Simulation summary

formula	symmetry	functional	result
LiU2O6	Pnn2, no. 34	hybrid DFT (HSE06)	highest U on-site moment magnitude within atom-centered spheres 0.89 Bohr magnetons
NaLi2VF6	R3, no. 146	hybrid DFT (HSE06)	highest V on-site moment magnitude within atom-centered spheres 1.55 Bohr magnetons
Mn2Ge2O7	C2/m, no. 12	hybrid DFT (HSE06)	highest Mn on-site moment magnitude within atom-centered spheres 3.41 Bohr magnetons
Sr2CoIrO6	P-1	hybrid DFT (HSE06)	highest Co on-site moment magnitude within atom-centered spheres 2.64 Bohr magnetons; highest Ir on-site moment magnitude within atom-centered spheres 1.23 Bohr magnetons; highest O on-site moment magnitude within atom-centered spheres 0.21 Bohr magnetons
CaSc2I6	P-1, no. 2	hybrid DFT (HSE06)	highest Sc on-site moment magnitude within atom-centered spheres 0.63 Bohr magnetons
AlCrIrO6	P42nm, no. 102	hybrid DFT (HSE06)	highest Cr on-site moment magnitude within atom-centered spheres 2.19 Bohr magnetons; highest Ir on-site moment magnitude within atom-centered spheres 0.35 Bohr magnetons; highest O on-site moment magnitude within atom-centered spheres 0.18 Bohr magnetons
MgW4O12	P-42m, no. 111	hybrid DFT (HSE06)	highest W on-site moment magnitude within atom-centered spheres 0.13 Bohr magnetons
Ba3Zr2VO9	C2/m, no. 12	hybrid DFT (HSE06)	highest V on-site moment magnitude within atom-centered spheres 0.79 Bohr magnetons
CaMn4O8	C2/m, no. 12	hybrid DFT (HSE06)	highest Mn on-site moment magnitude within atom-centered spheres 3.34 Bohr magnetons
KSrUCl6	P-31c, no. 163	hybrid DFT (HSE06)	highest U on-site moment magnitude within atom-centered spheres 2.72 Bohr magnetons
K3Tl3MnBr8	R-3m, no. 166	hybrid DFT (HSE06)	highest Mn on-site moment magnitude within atom-centered spheres 4.60 Bohr magnetons
AuGeF6	P-1	hybrid DFT (HSE06)	highest Au on-site moment magnitude within atom-centered spheres 0.65 Bohr magnetons
MnFe3(PO4)4	Pm	hybrid DFT (HSE06)	highest Fe on-site moment magnitude within atom-centered spheres 4.03 Bohr magnetons; highest Mn on-site moment magnitude within atom-centered spheres 3.28 Bohr magnetons
TlCuPdCl6	C2	hybrid DFT (HSE06)	highest Cu on-site moment magnitude within atom-centered spheres 0.67 Bohr magnetons; highest Pd on-site moment magnitude within atom-centered spheres 0.55 Bohr magnetons; highest Cl on-site moment magnitude within atom-centered spheres 0.19 Bohr magnetons
LaCe3Ac4N8	R-3m, no. 166	hybrid DFT (HSE06)	highest Ce on-site moment magnitude within atom-centered spheres 0.82 Bohr magnetons
CuCr2PuO8	Cmmm, no. 65	hybrid DFT (HSE06)	highest Pu on-site moment magnitude within atom-centered spheres 2.37 Bohr magnetons; highest Cr on-site moment magnitude within atom-centered spheres 2.06 Bohr magnetons; highest Cu on-site moment magnitude within atom-centered spheres 0.77 Bohr magnetons; highest O on-site moment magnitude within atom-centered spheres 0.52 Bohr magnetons